At the revPBE level, CNNbTa (P4/mmm) (under biaxial strain of +2.4% in the (100) plane) shows a D(E) averaged from about 0.2 eV below to about 0.2 eV above E<sub>F</sub> of 0.404 states/eV per atom and an average v<sub>F</sub> of 8.281 10⁵ m/s.
At the RPBE level, Ag<sub>2</sub>Al<sub>3</sub>Ni (P4/mmm) shows a D(E) averaged from about 0.2 eV below to about 0.2 eV above E<sub>F</sub> of 0.278 states/eV per atom.
At the DFT (LDA) level, AsNb<sub>2</sub>P<sub>3</sub>Ta<sub>2</sub> (C2) (under uniaxial strain of +1% in the [100] direction) (remark: doubtful) shows a D(E) averaged from about 0.2 eV below to about 0.2 eV above E<sub>F</sub> of 0.103 states/eV per atom.
At the DFT-PBE level, GeIrNi<sub>3</sub>Si<sub>3</sub> (Pm) shows a D(E) averaged from about 0.2 eV below to about 0.2 eV above E<sub>F</sub> of 0.277 states/eV per atom.
At the DFT-PBE level, FeNi (Pm-3m) (at 5 GPa) shows a D(E) averaged from about 0.2 eV below to about 0.2 eV above E<sub>F</sub> of 1.541 states/eV per atom, a spin polarization around the Fermi energy of -81.01 % and a largest on-site spin moment of 2.749 μB. Measurements on Fe0.5Ni0.5 (alloy, Fm-3m) at ambient pressure find an ordered moment of 2.6 μB (for Fe, neutron diffraction and magnetometry).
According to vdW-DF-C09, CoNi<sub>2</sub>Ru<sub>3</sub>Si<sub>3</sub> (P3m1) (at the lattice parameters of CoPt<sub>3</sub>Ni<sub>2</sub>Si<sub>3</sub>) has a D(E) averaged from about 0.2 eV below to about 0.2 eV above E<sub>F</sub> of 1.132 states/eV per atom, a spin polarization around the Fermi energy of -8.27 % and a largest on-site spin moment of 1.637 μB.
According to LAK, AlCuNbNi (P4mm) has a D(E) averaged from about 0.2 eV below to about 0.2 eV above E<sub>F</sub> of 0.740 states/eV per atom and an average v<sub>F</sub> of 4.488 10⁵ m/s.
According to DFT (LDA), copper gallium selenide (Pmn2<sub>1</sub>) (ε<sub>biax</sub> = +2% in the (100) plane, all other strains zero) has a D(E) averaged from about 0.2 eV below to about 0.2 eV above E<sub>F</sub> of 0.063 states/eV per atom, a strain energy of 8.603 meV atom⁻¹ and an average of the two in-plane principal stresses (tension taken as positive) of 3.155 GPa.
At the PBE+SOC level, an isolated sheet of PtSeTe (+1% in-plane biaxial strain) shows a D(E) averaged from about 0.2 eV below to about 0.2 eV above E<sub>F</sub> of 0.335 states/eV per atom.
According to DFT-PBEsol, In<sub>3</sub>NTe<sub>3</sub> (P-62m) (at the lattice parameters of Sc<sub>3</sub>NTe<sub>3</sub>) has a D(E) averaged from about 0.2 eV below to about 0.2 eV above E<sub>F</sub> of 0.510 states/eV per atom.
At the DFT (LDA) level, Ni3Al4 (C2/m) (+1% uniaxial strain along [001], other dimensions held) shows a D(E) averaged from about 0.2 eV below to about 0.2 eV above E<sub>F</sub> of 0.475 states/eV per atom.
According to DFT-r2SCAN, trizinc diantimonide (Pn-3m) (at 1.5 GPa) (remark: doubtful) has a D(E) averaged from about 0.2 eV below to about 0.2 eV above E<sub>F</sub> of 0.260 states/eV per atom.
At the DFT-PBE level, an isolated sheet of S<sub>4</sub>TaW (uniaxially strained in-plane by +1.5%, normal to a shortest lattice vector) shows a D(E) averaged from about 0.2 eV below to about 0.2 eV above E<sub>F</sub> of 0.400 states/eV per atom, a strain energy of 2.584 meV atom⁻¹ and a 2D uniaxial stress σ (positive in tension) of 1.848 N/m.
At the DFT-r2SCAN level, AsCr<sub>2</sub>P (P-6m2) shows a D(E) averaged from about 0.2 eV below to about 0.2 eV above E<sub>F</sub> of 0.528 states/eV per atom, an average v<sub>F</sub> of 4.476 10⁵ m/s, a spin polarization around the Fermi energy of 40.87 % and a largest on-site spin moment of 2.851 μB.
At the LDA (VWN) level, A15 Mo3Al (Pm-3n) (-2.4% biaxial strain in the (001) plane) shows a D(E) averaged from about 0.2 eV below to about 0.2 eV above E<sub>F</sub> of 0.399 states/eV per atom.
According to DFT-PBEsol, GeSn (R-3m) (ε<sub>biax</sub> = -4.5% in the (11-20) plane, all other strains zero) has a D(E) averaged from about 0.2 eV below to about 0.2 eV above E<sub>F</sub> of 0.191 states/eV per atom, an average v<sub>F</sub> of 4.787 10⁵ m/s, a strain energy of 48.11 meV atom⁻¹ and an average of the two in-plane principal stresses (tension taken as positive) of -6.300 GPa.